DFT results

Within HISS+SOC, the (100) surface of CaGa2SiN4 (space group I-42m) (9.8 Å film) (remark: doubtful: it includes the strain energy of another functional's geometry) is found to have a surface energy of 2.49 J/m2. Hf2ZrCoCu2Al3 (110) (space group Amm2) (5.6 Å thick film) was studied in hybrid DFT (HSE06) (remark: doubtful: it includes the strain energy of another functional's geometry), where its surface energy equals 2.29 J/m2. Within r2SCAN+D4, rutile magnesium difluoride (001) (space group P42/mnm) (13.8 Å thick film) is found to have a surface energy of 1.24 J/m2. Pt3Sn2 (110) (space group Pnma) (8.9 Å thick film) was studied in DFT (LDA) (remark: doubtful: it includes the strain energy of another functional's geometry), where its surface energy equals 1.58 J/m2. The (001) surface of OsAl2 (space group I4/mmm) (12.4 Å film) was studied in PET-MAD-S 1.6+D3(BJ) (machine-learned potential), where its surface energy equals 2.30 J/m2. Within MACE-MPA-0 (machine-learned potential), the (010) surface of ScZnSn (space group Pnma) (6.4 Å film) is found to have a surface energy of 0.84 J/m2. Within PET-OMat-S (machine-learned potential), the (001) surface of Fe2Ni (space group Cmcm) (5.1 Å film) is found to have a surface energy of 2.41 J/m2. The (110) surface of Nb2Ru3In (space group P4/mmm) (9.0 Å film) was studied in DFT (r2SCAN), where its surface energy equals 1.80 J/m2. MnRh2Al (110) (space group Fm-3m) (8.4 Å thick film) was studied in HISS (remark: doubtful: it includes the strain energy of another functional's geometry), where its surface energy equals 2.08 J/m2. The (110) surface of CoAgCu (space group C2/m) (10.1 Å film) was studied in DFT-PBEsol, where its surface energy equals 1.68 J/m2. Y3Rh2Au3 (10-10) (space group P-62m) (12.3 Å thick film) was studied in MACE-MPA-0 (machine-learned potential), where its surface energy equals 1.33 J/m2. Within r2SCAN+rVV10, the (100) surface of SrRu2GeAs (space group I4mm) (4.2 Å film) is found to have a surface energy of 1.78 J/m2. Within DFT-PBEsol, TiNbSb (100) (space group I4mm) (3.5 Å thick film) is found to have a surface energy of 1.88 J/m2. The (11-20) surface of Co3Ag (space group P-6m2) (3.9 Å film) was studied in DFT (r2SCAN), where its surface energy equals 1.76 J/m2. YPtP (11-20) (space group P-6m2) (10.2 Å thick film) was studied in DFT-PBEsol, where its surface energy equals 1.60 J/m2. YAlC (110) (space group Cmcm) (13.0 Å thick film) was studied in HISS (remark: doubtful: it includes the strain energy of another functional's geometry), where its surface energy equals 2.35 J/m2. V2RhC (11-20) (space group P63/mmc) (7.1 Å thick film) was studied in hybrid DFT (HSE06) (remark: doubtful: it includes the strain energy of another functional's geometry), where its surface energy equals 2.97 J/m2. The (001) surface of NdSF (space group P4/nmm) (20.4 Å film) was studied in SevenNet-l3i5 (machine-learned potential), where its surface energy equals 0.50 J/m2. Within hybrid DFT (HSE06), YSc2Ni3 (110) (space group P4/mmm) (6.8 Å thick film) (remark: doubtful: it includes the strain energy of another functional's geometry) is found to have a surface energy of 1.26 J/m2. CrB-type YGe (110) (space group Cmcm) (11.8 Å thick film) was studied in mBEEF (remark: doubtful: it includes the strain energy of another functional's geometry), where its surface energy equals 1.53 J/m2. The (100) surface of Cd2Hg2ZnS5 (space group I-4m2) (8.1 Å film) was studied in rev-vdW-DF2 (remark: doubtful: it includes the strain energy of another functional's geometry), where its surface energy equals 0.43 J/m2. Ag2ZnF5 (110) (space group Cmcm) (8.0 Å thick film) was studied in SevenNet-0 (machine-learned potential), where its surface energy equals 0.13 J/m2. CoNi3 (11-20) (space group R-3m) (6.1 Å thick film) was studied in DFT (r2SCAN), where its surface energy equals 2.52 J/m2. Within r2SCAN+SOC, Pd5Cu2Sb (100) (space group I4/mmm) (4.0 Å thick film) (remark: doubtful: it includes the strain energy of another functional's geometry) is found to have a surface energy of 1.48 J/m2.